| formula | space group | system | expt. | method | remark | result |
|---|---|---|---|---|---|---|
| LaLuO3 | P3m1 | - | - | r2SCAN | - | elastic constant C44 68.36 GPa |
| Y₂CuGa₈ | P4/mmm | - | - | PET-OMat-S (machine-learned potential) | - | elastic constant C44 35.99 GPa; Poisson's ratio (Hill average) 0.284; longitudinal speed of sound in a polycrystal 4.143 km/s; transverse speed of sound in a polycrystal 2.274 km/s; elastic Debye temperature 283.0 K |
| Sn₂Si₃Ge₅ | I4̄m2 | - | - | MACE-MPA-0 (machine-learned potential) | - | elastic constant C44 32.88 GPa; Poisson's ratio (Hill average) 0.307; Vickers hardness (empirical estimate) 4.239 GPa; longitudinal speed of sound in a polycrystal 4.650 km/s; transverse speed of sound in a polycrystal 2.452 km/s; elastic Debye temperature 281.6 K |
| In₄NP₂As | R3m | - | - | PBE | - | elastic constant C44 24.93 GPa |
| TaMo₂CrN₄ | P6̄m2 | - | - | MACE-MPA-0 (machine-learned potential) | - | elastic constant C44 130.6 GPa; Poisson's ratio (Hill average) 0.313; longitudinal speed of sound in a polycrystal 7.609 km/s; transverse speed of sound in a polycrystal 3.970 km/s; elastic Debye temperature 614.9 K |
| CTa₂ | P3̄m1 | on the lattice of CV2 | - | PET-MAD-S 1.6 (machine-learned potential) | - | elastic constant C44 230.4 GPa; Poisson's ratio (Hill average) 0.329; longitudinal speed of sound in a polycrystal 7.219 km/s; transverse speed of sound in a polycrystal 3.643 km/s; elastic Debye temperature 551.0 K |
| Ba₂HgZnO₄ | P4/mmm | - | - | MACE-MPA-0 (machine-learned potential) | - | elastic constant C44 14.54 GPa; Poisson's ratio (Hill average) 0.310; longitudinal speed of sound in a polycrystal 3.657 km/s; transverse speed of sound in a polycrystal 1.918 km/s; elastic Debye temperature 237.7 K |
| In₃AlAs₃Bi | R3m | - | - | PET-OMat-S (machine-learned potential) | - | elastic constant C44 15.75 GPa; Poisson's ratio (Hill average) 0.317; longitudinal speed of sound in a polycrystal 3.535 km/s; transverse speed of sound in a polycrystal 1.828 km/s; elastic Debye temperature 195.2 K |
| CuAu-I-type Ga₂AsSb | - | on the lattice of Al2AsSb | - | PBEsol | doubtful | elastic constant C44 41.58 GPa; Poisson's ratio (Hill average) 0.256; longitudinal speed of sound in a polycrystal 4.250 km/s; transverse speed of sound in a polycrystal 2.434 km/s; elastic Debye temperature 271.8 K |
| rocksalt titanium mononitride | Fm3̄m | - | C44 = 163 GPa (cubic), Poisson's ratio = 0.25, longitudinal speed of sound = 9.4 km/s (Brillouin scattering), transverse speed of sound = 5.72 km/s (Brillouin scattering), Debye temperature = 636 K (B1, calorimetric, computed per mole of metal atoms, not per mole of all atoms, low-temperature specific heat) | LDA | - | elastic constant C44 174.5 GPa; Poisson's ratio (Hill average) 0.231; longitudinal speed of sound in a polycrystal 10.30 km/s; transverse speed of sound in a polycrystal 6.090 km/s; elastic Debye temperature 961.8 K |
| Hg₃STe₂ | P3m1 | - | - | PET-OMat-S (machine-learned potential) | - | elastic constant C44 12.18 GPa; Poisson's ratio (Hill average) 0.339; longitudinal speed of sound in a polycrystal 2.707 km/s; transverse speed of sound in a polycrystal 1.335 km/s; elastic Debye temperature 138.3 K |
| trigonal Se | P3221 | - | C44 = 14.9 GPa (hexagonal, single crystal, 300 K), Poisson's ratio = 0.27 (trigonal, isotropic value calculated from elastic data) | PET-MAD-S 1.6 (machine-learned potential) | - | elastic constant C44 7.17 GPa; Poisson's ratio (Hill average) 0.250 |